DFT results

1. o-hafnia in Pca2₁, V_Hf–V_O pair, charge -3, spin 1/2, on the O site with 3 Hf at a mean 2.10 Å, about C1 symmetry, nucleus: Hf with 6 O at 2.01 to 2.24 Å, 3.5 Å from the atom with the most spin: DD-PBE0 on HSE06 geometries (remark: the electron may be partly the host's own) net spin on the atom (in its Voronoi cell) 0.252 electrons
2. quartz (silica) in P3₂21, Sn_Si–Hᵢ pair, charge 0, spin 1/2, about C1 symmetry, nucleus: Sn with 3 O at 1.94 to 2.01 Å, part of the defect and with the most spin: hybrid DFT (HSE06) net spin on the atom (in its Voronoi cell) 0.489 electrons, net s spin on the atom (in its PAW sphere) 0.302 electrons, net p spin on the atom (in its PAW sphere) 0.121 electrons, net d spin on the atom (in its PAW sphere) 0.016 electrons, net f spin on the atom (in its PAW sphere) 0.018 electrons
3. diamond cubic silicon in Fd3̄m, Mnᵢ, charge +2, spin 5/2, about Td symmetry, nucleus: Si with 4 Si at 2.35 Å, 4.82 Å from the atom with the most spin, mean of 4 alike: DD-PBE0 on HSE06 geometries net spin on the atom (in its Voronoi cell) 0.025 electrons
4. 4H-SiC in P63mc, B on C's site next to interstitial F, 4H polytype, charge +1, spin 1/2, on the quasi-cubic site of C, about Cs symmetry, nucleus: Si with 3 C at 1.84 to 1.87 Å and 1 B at 2.08 Å, 2.08 Å from the atom with the most spin: DD-PBE0 on HSE06 geometries net spin on the atom (in its Voronoi cell) 0.141 electrons
5. beta-silicon nitride in P6₃/m, C_N–P_Si pair, charge +1, spin 1/2, on the N site with 3 Si at a mean 1.73 Å, about Cs symmetry, nucleus: Si with 4 N at 1.73 to 1.75 Å, 3.4 Å from the atom with the most spin, mean of 2 alike: hybrid DFT (HSE06) net spin on the atom (in its Voronoi cell) 0.000 electrons
6. cassiterite (tin dioxide), Si_Sn, charge +1, spin 1/2, about C2v symmetry, nucleus: Sn with 6 O at 2.06 to 2.09 Å, 4.87 Å from the atom with the most spin, mean of 4 alike: r2SCAN on HSE06 geometries net spin on the atom (in its Voronoi cell) 0.000 electrons
7. ordered Hf₀.₅Zr₀.₅O₂ in Pc, Ti_Hf, polar orthorhombic phase, Hf and Zr in alternate (001) planes, charge +2, spin 1, about C1 symmetry, nucleus: Ti with 7 O at 1.90 to 2.21 Å, part of the defect, 2.21 Å from the atom with the most spin: r2SCAN on HSE06 geometries (remark: a lower, rearranged state exists) net spin on the atom (in its Voronoi cell) -0.053 electrons